r²SCAN ΔSCF on r²SCAN+rVV10 geometries predicts that an F atom (bonded to Si; the higher in binding energy of 2 such) of intact adsorbed SiF4 on bare β-Si3N4(0001) (coverage 0.67 per nm²) (remark: not checked against measurements; the surface is metastable, as it has a lower form; partly dissociated, with a bond stretched by over 18%; at best metastable, as a reacted form is lower) has a core-level F 1s binding-energy shift (relative to F bonded to Si in gaseous SiF4) of -1.20 eV, an initial-state part of the F 1s shift (relative to F bonded to Si in gaseous SiF4) of 0.30 eV and a final-state (screening) part of the F 1s shift (relative to F bonded to Si in gaseous SiF4) of -1.50 eV.

RPBE//r²SCAN+rVV10 predicts that the reaction I(g) → I(surface) on initially unpassivated, dimerized silicon (100) in the buckled p(2×2) structure, after adsorbing 1.7 iodine atoms per nm² (1.18 nm² slab cell) (remark: r2SCAN+rVV10 missed its lab check on metals) has a mean reaction energy (from zero up to this coverage) of -2.54 eV.

hybrid DFT (HSE06) predicts that Cl on C's site next to P on Si's site in 4H-SiC in P63mc (4H polytype, charge +1, spin 1/2, on the hexagonal site of C and the hexagonal site of Si, about Cs symmetry, nucleus: C with 4 Si at 1.88 to 1.90 Å, 4.4 Å from the atom with the most spin) has a principal ¹³C hyperfine value (smallest in size) of 22.1 MHz, a principal ¹³C hyperfine value (middle in size) of 22.2 MHz, a principal ¹³C hyperfine value (largest in size) of 26.5 MHz and a core-polarization part of the isotropic ¹³C hyperfine coupling of -0.96 MHz.

DFT-PBEsol gives Na segregant at the coincidence interface between Cu(111) and β-Si₃N₄(0001) (interfacial solute density of one atom per 0.50 nm², 9:1 surface cells in coincidence at 0°, Si₃N₄ side strained by -0.3% and -0.3%) (remark: the same calculation in r2SCAN missed its lab check; an idealized interface, with no sites tried inside the Si3N4; the conductor would break within itself first; the fracture surfaces are metastable; includes a transfer of charge that parted faces wouldn't have) a Rice-Wang change in the work of separation per solute atom (negative if embrittling) (solute on the Si3N4 fracture surface) of -2.23 eV.